r2SCAN predicts that an O atom (bonded to 1 In and 2 Ga; 2.78 Å from the defect) at an O vacancy holding one H (charge +1; as H on metal; the missing O was bonded to 2 Ga and 1 Zn; nearest metals Ga at 1.7 Å, Ga at 1.9 Å, Zn at 2.3 Å, Ga at 3.6 Å and In at 3.8 Å) in amorphous InGaZnO4 of low density (4.75 g/cm³) (remark: not checked against measurements; a learned potential made the glass; without the cell's charged background, about 0.2 eV higher per unit of positive charge; with the core hole its sign may differ) has an initial-state ΔBE(O 1s) vs. the O mean in the defect-free film of 0.25 eV and a change in the atom's initial-state O 1s binding energy on introducing the defect of 0.31 eV.